Co2VSe4 (C2/m) / DFT (r2SCAN) / theoretical band gap: 0.0 eV
CsH2F (Pmmn) / hybrid DFT (HSE06) / theoretical band gap: 6.7 eV